- Cu Σ5(210) GB + O_i (site 1, ×2 cell): LDA (VASP, on a learned potential's structure) segregation energy per defect -1.27 eV, grain boundary energy 0.396 J m-2
- Σ = 5 (210) boundary in molybdenum containing carbon in interstitial void 1: PET-MAD (a learned potential) segregation energy per defect -2.17 eV, grain boundary excess volume 0.324 Å
- Σ17(530) grain boundary in W with Cl in hole 1 and Cl for its tight atom: PET-MAD (a learned potential) segregation energy per defect -3.36 eV, grain boundary energy -1.21 J m-2, grain boundary excess volume 1.48 Å
- a Σ5(210) grain boundary in Cu with C in hole 1 and C in hole 3, in a 2-fold cell: PET-MAD (a learned potential) segregation energy per defect -0.312 eV, grain boundary energy 0.622 J m-2, grain boundary excess volume 0.622 Å
- a Σ27(115) grain boundary in Cu with S in hole 1, in a 3-fold cell: PET-MAD (a learned potential) segregation energy per defect -0.435 eV, grain boundary energy 0.639 J m-2, grain boundary excess volume 0.544 Å
- a Σ7(123) grain boundary in Cu with its roomy atom taken out, in a 3-fold cell: PET-MAD (a learned potential) segregation energy per defect -0.886 eV, grain boundary energy 0.99 J m-2, grain boundary excess volume 0.279 Å
- a (10-13) grain boundary in Ru with its roomy atom taken out: r2SCAN meta-GGA segregation energy per defect -0.201 eV, grain boundary energy 2.67 J m-2, grain boundary excess volume 0.691 Å, specific resistance AR 0.6818 fΩ m²
- O-doped Mo Σ3(111) grain boundary (interstitial sites 1 and 3 both occupied): PET-MAD (a learned potential) segregation energy per defect -2.34 eV, grain boundary excess volume 0.934 Å
- Σ13(134) grain boundary in Cu with S in hole 1 and O in hole 2 and O for its tight atom: LDA (VASP, on a learned potential's structure) segregation energy per defect -1.21 eV, grain boundary energy -0.787 J m-2
- (11-22) grain boundary in Ru with S substituted at the large-volume site: r2SCAN (our DFT code, relaxing) segregation energy per defect -1.25 eV, grain boundary excess volume 0.737 Å, specific resistance AR 0.6643 fΩ m²
- Ru (10-11) grain boundary with substitutional O at the tight site: r2SCAN meta-GGA segregation energy per defect -1.46 eV, grain boundary energy -1.20 J m-2, grain boundary excess volume 0.660 Å, specific resistance AR 0.5426 fΩ m²
- (20-23) grain boundary in Ru with C in hole 2 and S in hole 3 and S for its tight atom, in a 2-fold cell: PET-MAD (a learned potential) segregation energy per defect -0.179 eV, grain boundary excess volume 0.814 Å
- Σ13(320) grain boundary in Mo, second form, with C in hole 1 and C in hole 2 and H in hole 3: r2SCAN meta-GGA segregation energy per defect -1.74 eV, grain boundary energy -0.15 J m-2, grain boundary excess volume 0.454 Å
- S-doped Rh Σ11(113) grain boundary (substitution at the loose site): r2SCAN (VASP, on a learned potential's structure, coarse mesh) segregation energy per defect -0.958 eV, grain boundary energy -0.788 J m-2
- Σ5(210) grain boundary in rhodium with boron occupying interstice 1 and phosphorus replacing the host atom at the spacious site: PET-MAD (a learned potential) segregation energy per defect -1.31 eV, grain boundary excess volume 1.41 Å
- Ru(10-12) GB with C_i at site 2 and C_Ru at the small-volume site: PET-MAD (a learned potential) segregation energy per defect -0.457 eV, grain boundary energy -0.114 J m-2, grain boundary excess volume 0.793 Å